Computed values

NaNi3O6 (C2/m, monoclinic) | r2SCAN+U (remark: the magnetic order is undecided) | maximum local moment m_max: 0.93 μB | magnetisation μ_0M: 0.10 T | min(E_non-FM) − E_FM: 0.0 meV per magnetic atom
CaMgNi4 (F-43m, cubic) | r2SCAN meta-GGA | bulk modulus B: 117 GPa
Sn(SO4)(SeO4) (P-3, trigonal), (0001)-oriented surface | HSE06, as a correction to r2SCAN+rVV10 | IP (HSE06): 10.74 eV | electron affinity χ of the lowest-energy surface calculated with HSE06: 6.27 eV
GeAs2O7 (P21), neutral O vacancy | r2SCAN meta-GGA | net magnetic moment of the vacancy supercell relative to the pristine supercell: 0.00 μB
Fe2MnSi (Fm-3m, cubic) | r2SCAN meta-GGA | bulk modulus B: 223 GPa
AlB2-type TiB2 (P6/mmm, hexagonal) | r2SCAN meta-GGA | E_form: -1.11 eV/atom; vs expt.: formation enthalpy = -72.7 kcal/mol (298 K, equilibrium N2 pressure)
BaPtI (Pnma, orthorhombic) | r2SCAN+rVV10 | mass per unit volume: 7.45 g cm⁻³ | E_hull (compound itself excluded from the hull): 315 meV per atom | crystal binding energy relative to isolated atoms: 4.43 eV/atom | DOS at E_F: 0.13 per eV per atom
Pa4Ge3 (I-43d, cubic) | DFT (PBEsol) | mass per unit volume: 12.10 g cm⁻³ | E_hull (compound itself excluded from the hull): 139 meV per atom | DOS at E_F: 2.29 per eV per atom
ordered Mg0.75Cd0.25Te (P-43m, cubic), Sb substitutional on Te (SbTe) | r2SCAN+rVV10, against HSE06's band edges | donor depth below E_c: 2.43 eV | acceptor level above the VBM: 0.97 eV | trap depth of the deepest defect level, relative to the nearest band edge: 0.97 eV | acceptor-related emission peak energy: 1.42 eV | classical carrier capture barrier ΔE_b: 1.37 eV
CdGeN2 (Pna21, orthorhombic) | r2SCAN+rVV10 | E_form: -0.15 eV/atom
TlSr2OsMo2O12 (C2/c, monoclinic) | HSE06 hybrid DFT | calculated energy gap: 0.85 eV
Sr3RhPt2Sn3 (10-10) surface (P-62m, hexagonal) | r2SCAN meta-GGA | surface energy per unit area: 0.83 J m-2
Na2Y2Hg3 (P4/mmm, tetragonal) | r2SCAN+rVV10 | volume: 26.1 A^3/atom
Sc2ZrRe3Os2 (R-3m) | r2SCAN meta-GGA | mass per unit volume: 13.45 g cm⁻³ | E_hull (compound itself excluded from the hull): 105 meV per atom | crystal binding energy relative to isolated atoms: 6.93 eV/atom | DOS at E_F: 0.80 per eV per atom
K2Mo2O7 (P-1) | HSE06 hybrid DFT | calculated minimum direct band gap: 4.87 eV | calculated SOC-corrected band gap: 4.86 eV
KCaSb (P4/nmm, tetragonal) | HSE06 hybrid DFT | calculated minimum direct band gap: 2.43 eV | calculated SOC-corrected band gap: 2.16 eV